Calculated properties

We ran mBEEF on As_C in B₆C [No. 166] (1 in 8) and found that its N(E) within ~0.4 eV of EF is 0.148 states/eV per atom.

When Sb_Ge in Ta₂V₂GeSi [No. 99] (1 in 4) is calculated with DFT-r2SCAN, the N(E) within ~0.4 eV of EF is 0.574 states/eV per atom.